Simulation summary

[harmonic transition-state theory on RPBE//rev-vdW-DF2] reaction Rh(EtCp)(chd)* → Rh(cyclo[CH2CHCHCHCHCH])(EtCp)* + H* on Rh(111), chd: 1,3-cyclohexadiene (remark: an adsorbate's ring lies on the surface, and has nearly left its metal): 300 °C reverse rate constant per site at unit coverages, log10(k/s⁻¹) = 0.2
[HSE06 ΔSCF on r²SCAN+rVV10 geometries] ZrO2(-111) (monoclinic, hydroxylated, bridging OH at 4.5 nm⁻²), surface Zr atom (bonded to 6 O, and to Cl of the adsorbate; 1.7 Å below the adsorbate-free surface's top heavy atom; one of 2 alike) beside intact adsorbed SiCl4, coverage 0.75 × 10¹⁴ cm⁻² (remark: its lab check passed, but had no case like this; partly dissociated, with a bond stretched by over 18%; a bond of the surface opens; less sure for a transition metal in a compound): ΔBE(Zr 3d5/2) vs. the substrate peak = 0.20 eV
[r²SCAN on HSE06 geometries] baddeleyite-type hafnium oxide, F-Si pair (FO–SiHf), charge 0, spin 1/2, on the O site with 3 Hf at a mean 2.08 Å, about C1 symmetry, nucleus: F with 2 Hf at 2.07 to 2.19 Å, part of the defect, 2.54 Å from the atom with the most spin (remark: in a test radical the isotropic part was over 25% off the all-electron value): Fermi contact hyperfine constant for ¹⁹F = 361 MHz, axial component b of the fluorine-19 hyperfine interaction (A∥ = a_iso + 2b) = 36.7 MHz
[r²SCAN ΔSCF on HSE06 geometries] amorphous SiO2 capped with amorphous Hf0.5Zr0.5O2, Hf atom (bonded to 6 O at 1.99 to 2.15 Å; 3.7 Å from the defect's centre; 3.3 Å into the amorphous Hf0.5Zr0.5O2 from the interface) at interstitial H (charge +1; 4.6 Å into the amorphous Hf0.5Zr0.5O2 from the interface) in a stack (remark: atoms' shifts narrowly missed their lab check; one small model of the interface; the frozen core made Hf's shifts 21% too large in test molecules): Hf 4f BE shift (reference: mean peak position inside the amorphous Hf0.5Zr0.5O2, defect absent) = -0.05 eV
[r²SCAN+rVV10] a rearranged form of fluorinated wurtzite ZnO(10-10), with F, after adsorbing 6.0 HF per nm², 1.34 nm² cell (remark: a rebuilt layer, which a real surface needn't reach): back bonds broken per computational cell = 24
[PW6B95-D3(BJ)//ωB97X-D3(BJ)] the gas-phase ligand exchange HfHI3 + BH3 → HfH2I2 + BH2I (remark: not checked against measurements): ΔH_rxn at 298 K = 125.9 kJ mol⁻¹
[PBEsol on HSE06 geometries] C (Fd-3m), Be on C's site next to Mg on C's site, charge +1, spin 1/2, about Cs symmetry, nucleus: C with 4 C at 1.53 to 1.54 Å, 2.38 Å from the atom with the most spin, mean of 2 alike: carbon-13 contact hyperfine coupling = 15.8 MHz, axial component b of the carbon-13 hyperfine tensor (A∥ = a + 2b) = 4.05 MHz, Voronoi atomic spin population ρ = 0.029 electrons
[ωB97M-V//ωB97X-D3(BJ)] gas-phase reaction Ta(CH3)3Cl2 + CH3OH → Ta(CH3O)(CH3)3Cl + HCl: transmission coefficient κ (Eckart tunneling, highest TS, 100 °C) = 1.4, transmission coefficient κ (Eckart tunneling, highest TS, 200 °C) = 1.2, transmission coefficient κ (Eckart tunneling, highest TS, 300 °C) = 1.2, transmission coefficient κ (Eckart tunneling, highest TS, 400 °C) = 1.1
[PBEsol on r²SCAN geometries] TiTaN2 (I41/amd), In migration by the vacancy mechanism, an ordered alloy, on N's site, paired with a vacancy of N (remark: not checked against measurements): solute–vacancy binding energy (positive = attractive) = 1.06 eV
[r²SCAN ΔSCF on r²SCAN+rVV10 geometries] amorphous SiO2 with 4.1 OH per nm², N atom (in C6H16N2Zr; bonded to 2 C and Zr; one of 2 alike) of the adsorbed product of the step O-H* + O-Zr(NEtMe)3* → (O)2Zr(NEtMe)2* + HNEtMe (earlier: Zr(NEtMe)4 binds at O-H and loses NEtMe as HNEtMe), coverage 0.69 per nm² (remark: its lab check passed, but had no case like this; one small patch, and a learned potential made the glass; the surface is metastable, as it has a lower form; the product may have lower forms): N 1s binding energy (referenced to the vacuum level of the adsorbate-free surface, calibrated to one measured line) = 403.27 eV
[r²SCAN+rVV10] bilayer of MoSiGeN4 (N-Si-N-Mo-N-Ge-N from the bottom) on WSi2N4 with its upper layer shifted 5/12 of the cell's long diagonal from AbBcBbA AbBcBbA stacking, sites lettered from the bottom, anions in capitals, strained to a common lattice, AbBcBbA BcCaCcB is at 1/3 (remark: not checked against measurements): E − E(AbBcBbA BcCaCcB) = 7.41 meV per unit cell, vertical separation between the closest atomic planes of neighboring layers = 3.039 Å, electrostatic potential jump from the vacuum below to the vacuum above = -482.7 mV
[HSE06 ΔSCF on r²SCAN+rVV10 geometries] OH/NH-terminated β-Si3N4(0001) with 6.0 OH nm⁻² and 6.0 NH nm⁻², C atom (bonded to 3 H and In; one of 3 alike) of intact adsorbed InMe3, coverage 0.67 × 10¹⁴ cm⁻² (remark: not checked against measurements; the surface is metastable, as it has a lower form): ΔE_B(C 1s) relative to gas-phase TMIn (C bound to 3 H and In) = -0.60 eV
[r²SCAN+rVV10 on rev-vdW-DF2 geometries] clean RuO2(110) surface, ordered monolayer of the carboxylic acid C19H38O2 (R-COOH → RCOO* + H*, R = octadecyl, H* on a surface anion), surface density 3.4 molecules per nm², 2 in each cell (remark: not checked against measurements; r2SCAN+rVV10's magnetism here may be an artefact; without spin, though the layer may be magnetic): grafting energy per molecule from the vapour onto the ungrafted surface (favourable when negative) = -3.99 eV
[LAK on r²SCAN geometries] a-GaZnO (Ga:Zn = 1:5), O atom (bonded to 1 Ga and 3 Zn at 1.85 to 2.22 Å), quenched structure 3, no defects (remark: such values missed their lab check; a learned potential made the glass): NQCC C_Q for ¹⁷O = 2.49 MHz
[r²SCAN+rVV10] bare Mo(110), band of the C-H stretch of CH3 bonded to three Mo (one mode per cell) at the reacting site after the step AlMe2(OiPr) → AlMe(OiPr)* + Me*, 1.1 nm² cell (remark: not checked against measurements; the product may have lower forms): IR intensity per cell from the dynamic dipole normal to the surface = 0.2 km/mol
[PBEsol ΔSCF on r²SCAN geometries] B3 aluminum arsenide, O-H pair (O_As–H_i), charge 0, atom: O with 3 Al at 1.87 to 1.96 Å, part of the defect (remark: such values missed their lab check; one k-point can split like atoms by about 0.3 eV): O 1s core-level shift with respect to O_As in the +1 charge state = -0.55 eV
[r2SCAN] P at the Σ19 (331)[1-10] symmetric tilt grain boundary in fcc Cu, substituting for Cu 0.9 Å from the boundary plane, one solute atom per 1.11 nm² (remark: this method missed its lab check): energy of the segregated solute minus that of the solute on a substitutional site in bulk Cu = -0.53 eV
[HISS] ordered Hf0.5Zr0.5O2 (No. 7), Au at the Hf position (AuHf), μ_tot(q = -3) = 0 μB, μ_tot(q = -4) = 1 μB (remark: it has rearranged away from the named sites; one charge is never the lowest (negative U); this method missed its lab check): ε(4-/3-) − E_v = 6.05 eV, E_c − ε(4-/3-) = 0.44 eV
[HSE06] hexagonal boron nitride, N-O pair (NB–ON), at the measured lattice, charge 0, spin 1/2, about Cs symmetry, nucleus: B with 3 N at 1.43 to 1.44 Å, 2.43 Å from the atom with the most spin, mean of 2 alike: C_Q(¹¹B) = 3.63 MHz, quadrupolar asymmetry parameter η_Q = 0.09, Voronoi atomic spin population ρ = 0.020 electrons, PAW-sphere s spin population of the atom = 0.003 electrons, p-orbital spin population in the atom's PAW sphere = 0.011 electrons
[r²SCAN+rVV10 on rescaled r²SCAN geometries] W (tungsten) (No. 223), I bound to a monovacancy, energetically favoured W site, I bonded to 14 W, with vacancy creation, precursor HI releasing H2 as I source (remark: not checked against measurements): solution energy E_sol excluding zero-point energy = 4.97 eV, E_sol incl. r2SCAN ZPE = 4.98 eV
[r²SCAN on r²SCAN+rVV10 geometries] 2H-MoTe2:Sb (P63/mmc, [Sb] = 5.4×10²⁰ cm⁻³, 2.08% of Te sites), layered crystal in bulk form, neutral dopant superlattice, r2SCAN+rVV10 cell parameters of the undoped host, SOC excluded (remark: not checked against measurements): energy shift upon doping of the lowest component of the split valence band maximum = -0.316 eV, spectral weight (SW) of the lowest of the levels split from the top of the valence band = 10 %, doping-induced shift of the second-lowest sublevel of the split valence band edge = 0.074 eV, spectral weight w of the second-lowest-lying state split from the VB edge = 89 %
[r2SCAN] magnesium at the (11-24)[1-100] symmetric tilt grain boundary in hcp ruthenium, solute concentration at the boundary of 1 atom/0.65 nm² (remark: not checked against measurements; the host has moments that may be an artifact): energy change on moving the solute from a substitutional site in bulk Ru to its most stable site on either fracture surface = -2.50 eV
[r2SCAN] sphalerite zinc selenide, In-Li pair (InZn–LiZn), charge state 0, Cs symmetry: mean bond length d_Li–Se from the defect Li to its 4 nearest Se atoms (64-atom host supercell, 1×1×1 k-mesh) = 2.465 Å, total spin magnetic moment = 0 μB
[RPBE//r²SCAN+rVV10] GaF3(01-12) at its fivefold site, reaction Ga(C2H5)2* + F* + C2H6(g) → Ga(C2H5)3* + HF(g) at a top Ga atom (originally bonded to 5 F), 2.01 nm² supercell (remark: not checked against measurements; a state may be metastable): energy change on ligand uptake = 1.47 eV
[ωB97X-D3(BJ)] transition state of the gas-phase protolysis Pt(MeCp)(CH3)3 + CH3CH2OH → Pt(CH3CH2O)(MeCp)(CH3)2 + CH4, singlet pathway: d(Pt–C) of the breaking bond = 2.35 Å, breaking-bond Pt-C MBO = 0.43, d(H–O) of the breaking bond = 1.30 Å, breaking-bond H-O MBO = 0.35, distance between the Pt and O atoms of the bond being made = 2.17 Å, Mayer bond order of the incipient Pt···O bond = 0.36
[PBEsol] amorphous InGaZnO4 with 6.9 OH/nm², band of the Zn-O stretch of O bonded to Al and two Zn (2 modes per cell) at the reacting site after the step O-H* + O-AlCl2* → (O)2AlCl* + HCl (earlier: AlCl3 monomer binds at O-H and loses Cl as HCl), 1.2 nm² surface cell (remark: not checked against measurements; one small patch, and a learned potential made the glass; other bonds also changed, which the equation doesn't show; the product may have lower forms; rough, from few k-points): IR band intensity per simulation cell (sum over both field directions parallel to the surface) = 470 km/mol
[r2SCAN] a-InZnO (In:Zn = 1:5), O atom (bonded to 1 In and 3 Zn; 3.07 Å from the defect) at an O vacancy holding one H (charge +1; as H on metal; the missing O was bonded to 1 In and 3 Zn; nearest metals Zn at 2.0 Å, Zn at 2.2 Å, In at 2.6 Å, Zn at 2.7 Å and Zn at 3.2 Å) (remark: not checked against measurements; a learned potential made the glass; without the cell's charged background, about 0.2 eV higher per unit of positive charge; with the core hole its sign may differ): initial-state chemical shift of the O 1s binding energy from its mean in the defect-free film = 0.37 eV, initial-state ΔBE(O 1s) vs. the same atom without the defect = 0.28 eV
[TASK] V_Ga near the HfO2/GaAs(110) interface, 7.1 Å into GaAs from interface 2, lower (110) face of GaAs against HfO2, site bonded to 4 As (remark: one site in one model; one charge is only metastable; the defect moves or rebonds away from this site; the same calculation in HSE06 missed its lab check): defect transition level (+3/+1) above E_V of GaAs = -0.20 eV, defect transition level (+2/+1) above E_V of GaAs = -0.58 eV, defect transition level (0/-1) above E_V of GaAs = -0.32 eV
[r²SCAN+rVV10] F adsorbed on clean Au(111), coverage 27.5 nm⁻², 0.87 nm² supercell (remark: a rebuilt layer, which a real surface needn't reach; from a provisional projection): F-Au ICOHP (avg.), added F attached to 2 Au = -2.04 eV, ICOBI-derived mean bond order of F–Au bonds formed by added F having 2 Au in the first coordination shell = 0.27
[transition-state theory on rev-vdW-DF2//r²SCAN+rVV10] H/Ge(111) at a coverage of one H on every top-layer Ge atom, etch step (*Ge)GeH2F + HF(g) → *GeH + GeH2F2(g) (HF breaking the last Ge-Ge back bond), cell area 1.25 nm² (remark: r2SCAN+rVV10 missed its lab check on barriers): base-10 logarithm of the reaction rate in s⁻¹ per unoccupied site, starting from the gaseous reactant at 1 Torr and 25 °C = -17.4, base-10 logarithm of the reaction rate in s⁻¹ per unoccupied site, starting from the gaseous reactant at 1 Torr and 250 °C = -8.8, base-10 logarithm of the reaction rate in s⁻¹ per unoccupied site, starting from the gaseous reactant at 1 Torr and 600 °C = -4.1, base-10 logarithm of the first-order rate constant in s⁻¹ for reaction of the adsorbed reactant at 25 °C = -13.7, base-10 logarithm of the first-order rate constant in s⁻¹ for reaction of the adsorbed reactant at 250 °C = -2.7, base-10 logarithm of the first-order rate constant in s⁻¹ for reaction of the adsorbed reactant at 600 °C = 3.2
[ωB97M-V/SMD//B3LYP-D4] aqueous cleavage of the Hf-O bond of Hf(OSiH3)2(OH)-OSiH3 (a cluster model of a silicate of Hf) by acid hydrolysis with H3O⁺, 1 M etchant, +3 explicit H2O, hydrolytic cleavage (remark: this method missed its lab check; the change with temperature is unreliable; the metal has fewer neighbors than in many solids, so may react far more easily than its film; the metal may hold too few waters; ωB97M-V's barriers on metals are below measured ones; forms with a further bridge, which can be much lower, were left out): free energy of activation ΔG_act (80 °C, max. rise from reactants or any prior minimum) = 57.6 kJ mol⁻¹, log10 of the per-bond transition state theory rate in s⁻¹ at 80 °C in 1 M etchant = 4.3, free energy of activation ΔG_act (160 °C, max. rise from reactants or any prior minimum) = 59.4 kJ mol⁻¹, log10 of the per-bond transition state theory rate in s⁻¹ at 160 °C in 1 M etchant = 5.8
[CCSD(T)//ωB97X-D3(BJ)] dissociation of TiCl4(OH2) into TiCl3(OH2) and Cl in the gas phase (remark: not checked against measurements; some of this molecule's thresholds have a large triples correction): bond dissociation energy D_0 = 3.34 eV